Formula & Symmetry & Method & Result \\
\hline
Sr2Au4ZnAl3 & P-4m2 & r2SCAN & intraband plasma frequency 4.82 eV; root mean square (RMS) electron velocity on the Fermi surface 6.26 ×10⁵ m/s; ρ0λ product 14.0 ×10⁻¹⁶ Ω m²; minimum plasma energy ħω_p 3.87 eV; largest intraband plasma frequency 5.23 eV; ρλ product along the best axis 11.6 ×10⁻¹⁶ Ω m² \\
AgPd6V & No. 123 & r2SCAN & max. atomic-sphere spin moment ms 1.45 Bohr magnetons \\
Al3NpB4O12 & No. 5 & r2SCAN & nearest-neighbour bond length d(B–O) 1.36 angstrom; nearest-neighbour bond length d(Al–O) 1.84 angstrom; nearest-neighbour bond length d(Np–O) 2.37 angstrom \\
In3La5 & No. 140 & r2SCAN & spontaneous magnetization 0.047 T; Fermi-level spin polarization 26 % \\
KYP2O7 (potassium yttrium pyrophosphate) & No. 63 & r2SCAN with spin–orbit coupling & spin-orbit-induced spin splitting in the valence band 0.00 meV; valence-band spin-splitting constant 0.00 eV Å; conduction band spin-splitting energy 0.00 meV; spin-splitting coefficient α for conduction electrons 0.00 eV Å \\
Ag2AsCl5 & No. 1 & r2SCAN+rVV10 shifted to the HSE06 gap & direct-transition absorption onset at α = 1 × 10⁴ cm⁻¹ 3.63 eV; calculated optical absorption onset relative to Eg 0.61 eV; direct-transition absorption onset at α = 10 × 10⁴ cm⁻¹ 4.04 eV; α at 589 nm (direct transitions only) 0.00 per μm; ideal solar cell efficiency η (thickness L = 0.5 μm, direct absorption) 1.3 % \\
MnCoCa3O6 & No. 15 & r2SCAN+U & electric field gradient Vzz at Co -6.63 ×10²¹ V/m²; EFG asymmetry parameter η at the Co site 0.04; absolute value of eQV_zz/h at the cobalt nucleus 67.3 MHz; maximum cobalt nuclear quadrupole resonance (NQR) frequency 14.4 MHz; electric field gradient Vzz at Mn -0.66 ×10²¹ V/m²; EFG asymmetry parameter η at the Mn site 0.99 \\
NaLiCl2 & P4/mmm & r2SCAN shifted to the HSE06 gap & direct-transition absorption onset at α = 1 × 10⁴ cm⁻¹ 6.95 eV; calculated optical absorption onset relative to Eg 0.01 eV; direct-transition absorption onset at α = 10 × 10⁴ cm⁻¹ 7.55 eV; α at 589 nm (direct transitions only) 0.00 per μm; ideal solar cell efficiency η (thickness L = 0.5 μm, direct absorption) 0.0 % \\
SbP (antimony phosphide) & No. 12 & r2SCAN+rVV10 & bandgap calculated with spin–orbit coupling (SOC) 0.00 eV \\
Sn2TaTi5 & No. 115 & r2SCAN & avg. Bader charge (Ti) 0.75 e; avg. Bader charge (Ta) -0.59 e; avg. Bader charge (Sn) -1.59 e \\
CuY2B4O10 & No. 14 & r2SCAN+U & spontaneous magnetization 0.075 T \\
RhY4Se2S & No. 10 & r2SCAN & ε′(633 nm) 6.4; imaginary permittivity ε″ at 633 nm 4.1 \\
Ag4GeSb3Te8 & No. 166 & r2SCAN+rVV10 & density of states at the Fermi energy including spin-orbit interaction 0.27 per eV per atom \\
EuGe2I6 & C2/m & r2SCAN+rVV10 & avg. Bader charge (Eu) 1.45 e; avg. Bader charge (Ge) 0.76 e; avg. Bader charge (I) -0.49 e \\
GaAuRh2 & No. 123 & r2SCAN & number of 4p electrons per gallium atom in filled states 2.0; occupied Ga 4p band center relative to the Fermi level -4.18 eV \\
TlKRb2I4 & No. 10 & r2SCAN+rVV10 & number of 4p electrons per rubidium atom in filled states 6.0; centroid of the occupied Rb 4p PDOS (E_VBM = 0) -9.86 eV; number of 3p electrons per potassium atom in filled states 6.0; centroid of the occupied K 3p PDOS (E_VBM = 0) -12.70 eV; number of 6s electrons per thallium atom in filled states 2.0; centroid of the occupied Tl 6s PDOS (E_VBM = 0) -3.59 eV \\
Ba2Si2Te5 & No. 33 & r2SCAN+rVV10 & number of 5p electrons per barium atom in filled states 6.0; centroid of the occupied Ba 5p PDOS (E_VBM = 0) -13.16 eV; number of 3p electrons per silicon atom in filled states 2.6; number of 5s electrons per tellurium atom in filled states 1.8; centroid of the occupied Te 5s PDOS (E_VBM = 0) -10.54 eV; number of 5p electrons per tellurium atom in filled states 4.7 \\
RuZrSr2O6 & No. 225 & r2SCAN & mean atomic volume 13.1 Å³/atom \\
La2Cd2SbPO2 & P4mm & r2SCAN & avg. Bader charge (La) 2.03 e; avg. Bader charge (Cd) 0.39 e; avg. Bader charge (Sb) -0.94 e; avg. Bader charge (P) -1.17 e; avg. Bader charge (O) -1.36 e \\
Rh2La2O7 & No. 227 & r2SCAN & elastic stiffness constant C11 276 GPa; elastic stiffness constant C12 146 GPa; elastic stiffness constant C44 83.2 GPa \\
GaIrNb14 & No. 65 & r2SCAN & E_form -0.15 eV/atom \\
Zn2PdZr2 & No. 12 & r2SCAN & color coordinate L* 79; CIELAB red-green coordinate a* 1; CIE 1976 b* coordinate 4; C*ab 4 \\
FeVNb2 & No. 123 & r2SCAN & N_4d(EF) of Nb in states/(eV·Nb atom) 0.54; N_3d(EF) of V in states/(eV·V atom) 1.02; N_3d(EF) of Fe in states/(eV·Fe atom) 0.55 \\
SnZr2Sc & No. 123 & r2SCAN & g(EF) 1.16 per eV per atom \\